First-principles data

Compound	Symmetry	Case	Functional	Electron work function [eV]	experimental value
rutile VO2(100) surface	No. 136	t_film = 9.1 Å	DFT (LDA)	5.75	VO2 (P21/c): work function 4.81 eV
delta-WN(11-20) surface	-	t_film = 7.1 Å	DFT-PBEsol	4.59	WN (phase not stated): work function 5 eV